r2SCAN predicts that BaCa2I4Br2 (#5) (remark: doubtful) has a directionally averaged hole effective mass (harmonic mean) of 2.265 m_e.
HLE17 gives TaNbCo2SiGe (#82) (remark: doubtful) a directionally averaged hole effective mass (harmonic mean) of 0.534 m_e.
optB86b-vdW gives ScSeF (#63) a directionally averaged hole effective mass (harmonic mean) of 0.479 m_e.
r2SCAN gives Ba2Ca2Ag4As3P (Cm) a directionally averaged hole effective mass (harmonic mean) of 0.075 m_e, a maximum zone-centre vibrational frequency of the computational cell of 254.7 cm⁻¹ and an energy of mixing ΔE_mix (reference states: BaCaAg2As2 and BaCaAg2P2, both in space group P-3m1) of 2.001 meV/atom.
vdW-DF-cx predicts that Sn2ZrS4Se2 (#156) has a directionally averaged hole effective mass (harmonic mean) of 0.351 m_e.
AK13 gives InAl4P3Sb2 (#160) a directionally averaged hole effective mass (harmonic mean) of 0.329 m_e.
r2SCAN gives K2H2S (I4/mmm) a directionally averaged hole effective mass (harmonic mean) of 2.508 m_e.
mBEEF gives CsInCl2 (#166) (remark: doubtful) a directionally averaged hole effective mass (harmonic mean) of 2.258 m_e.
r2SCAN predicts that Cs2HfCl2I4 (C2/m) (remark: doubtful) has a directionally averaged hole effective mass (harmonic mean) of 1.480 m_e.
LDA+U gives LiFeO6Cl (P312) a directionally averaged hole effective mass (harmonic mean) of 1.560 m_e and a largest local spin magnetic moment μ_spin of 1.906 μ_B.
r2SCAN predicts that SnGe2SiTe8 (#81) (remark: doubtful: it relaxed to a cell whose proportions differ from the given one's by over 8%) has a directionally averaged hole effective mass (harmonic mean) of 0.421 m_e, a G_VRH of 8.72 GPa, a polycrystalline Young's modulus (Hill) of 21.72 GPa, an elastic stiffness constant C11 of 26.94 GPa and an elastic stiffness constant C12 of -0.25 GPa.
MS2 gives Zn3SeTe2 (#44) a directionally averaged hole effective mass (harmonic mean) of 0.230 m_e.
HISS gives Cu2Al2TeSeS2 (#1) a directionally averaged hole effective mass (harmonic mean) of 0.493 m_e, a maximum zone-centre vibrational frequency of the computational cell of 435.3 cm⁻¹ and an energy of mixing ΔE_mix (reference states: Cu2Al2SeS3 and Cu2Al2Te3Se, both in space group C2) of 26.31 meV/atom.
PBEsol predicts that LuScTi2O7 (#5) (remark: doubtful) has a directionally averaged hole effective mass (harmonic mean) of 1.747 m_e.
LDA gives K6OTe2 (#225) a directionally averaged hole effective mass (harmonic mean) of 0.565 m_e.
PBEsol gives Rb2KIrCl6 (#87) (remark: doubtful) a directionally averaged hole effective mass (harmonic mean) of 7.232 m_e.
r2SCAN gives CaPb4Se5 (#87) a directionally averaged hole effective mass (harmonic mean) of 0.296 m_e and a maximum zone-centre vibrational frequency of the computational cell of 175.5 cm⁻¹.
r2SCAN gives Na2Li2HfO4 (#12) (remark: doubtful) a directionally averaged hole effective mass (harmonic mean) of 1.412 m_e.
LDA gives LuAgF4 (#123) (remark: doubtful) a directionally averaged hole effective mass (harmonic mean) of 6.659 m_e.
r2SCAN gives Rb4ZnAs2 (#166) a directionally averaged hole effective mass (harmonic mean) of 2.004 m_e.
r2SCAN gives HgPbCl6 (#148) (remark: doubtful: two programs disagree under PBEsol) a directionally averaged hole effective mass (harmonic mean) of 1.972 m_e.
M11-L predicts that NaAlS2 (#160) (remark: doubtful) has a directionally averaged hole effective mass (harmonic mean) of 1.701 m_e.
GAM predicts that Rb2SnCl4Br2 (#139) (remark: doubtful) has a directionally averaged hole effective mass (harmonic mean) of 1.470 m_e.
r2SCAN+rVV10 predicts that Cd2Hg2ZnS5 (I-4m2) has a directionally averaged hole effective mass (harmonic mean) of 0.246 m_e.
HSE06 gives AgCuCdGeSe3S (#1) a directionally averaged hole effective mass (harmonic mean) of 0.290 m_e and an energy of mixing ΔE_mix (reference states: AgCuCdGeSe4 and AgCuCdGeS4, both in space group I-4) of 2.618 meV/atom.
r2SCAN+SOC gives KCsLiVTe4 (#82) a directionally averaged hole effective mass (harmonic mean) of 3.115 m_e.
PBEsol predicts that Na3TaS4 (sodium tetrathiotantalate) (#121) has a directionally averaged hole effective mass (harmonic mean) of 3.447 m_e, a G_VRH of 5.75 GPa, a polycrystalline Young's modulus (Hill) of 15.97 GPa, an elastic stiffness constant C11 of 32.06 GPa, an elastic stiffness constant C12 of 20.06 GPa and an elastic stiffness constant C13 of 20.60 GPa.
r2SCAN-L gives PbPtO4 (#109) (remark: doubtful) a directionally averaged hole effective mass (harmonic mean) of 2.504 m_e.
SCAN predicts that GaAsO3 (#160) has a directionally averaged hole effective mass (harmonic mean) of 1.596 m_e.
rMS-RPBEl predicts that Cs3RbN6I2 (#75) (remark: doubtful) has a directionally averaged hole effective mass (harmonic mean) of 5.625 m_e.
optB88-vdW predicts that Lu2S2Te (#71) has a directionally averaged hole effective mass (harmonic mean) of 0.314 m_e.
r2SCAN+D3(BJ) predicts that BiAsSeTe2 (#10) (remark: doubtful) has a directionally averaged hole effective mass (harmonic mean) of 0.259 m_e.